{"compound": "monoclinic HfO₂", "system": "complex of a calcium substitutional on hafnium and a vacant oxygen site (Ca_Hf–Va_O), charge -1, spin 1/2, on the O site with 3 Hf at a mean 2.08 Å, about C1 symmetry, nucleus: Hf with 6 O at 2.04 to 2.23 Å, 3.44 Å from the atom with the most spin", "method": "PBEsol on HSE06 geometries", "remark": "hardly checked against measurements for such a metal; the orbital term is left out, and may be large; the isotropic part lacks core polarization", "isotropic hyperfine coupling constant of ¹⁷⁷Hf [MHz]": 113, "dipolar ¹⁷⁷Hf hyperfine coupling constant T (A∥ = a_iso + 2T) [MHz]": 11.2}